Computed values

Task: estimate the PBE+D3(BJ) result for a two-dimensional (2D) nanosheet of monoclinic SbBr3 [C2/m] (1L).
Answer: electron affinity 4.19 eV

Q: What does revPBE+D3(BJ) give for the (100) surface of Cu3In2AlO6 [C2/m] (7.0 Å film) (remark: doubtful: the gap is so narrow that the bands may be crossed or inverted)?
A: The calculated smallest direct gap is 0.252 eV.

Task: estimate the LDA result for the rhombohedral SbTiO3(11-20) surface [R3m] (8.5 Å thin film) (remark: doubtful: it includes the strain energy of another functional's geometry).
Answer: surface energy 0.49 J/m2

Q: What does rev-vdW-DF2 give for a two-dimensional (2D) nanosheet of rhombohedral Hf3SSe5 [R3] (1L)?
A: The ionization potential is 5.79 eV.

Q: What does PBE give for orthorhombic Mn3Co3Fe2 [Pmmm] (remark: doubtful)?
A: The magnetic moment is 0.57 μB/atom.

Q: What does HSE06@PBE give for the rhombohedral GeSnSSe(11-20) surface [R3m] (4.0 Å thin film)?
A: The electron affinity is 3.54 eV.

Q: What does LDA give for rutile (TiO2) (remark: doubtful: it includes the strain energy of another functional's geometry)?
A: The formation energy is -3.43 eV/atom.
In experiments on TiO2 (P42/mnm), the formation enthalpy is -218 kcal/mol (rutile, 298 K).

Q: What does r2SCAN give for a two-dimensional (2D) nanosheet of 3R-NbSe2 [R3m] (1L)?
A: The density of states within about 0.2 eV of the Fermi level is 0.865 states/eV per atom.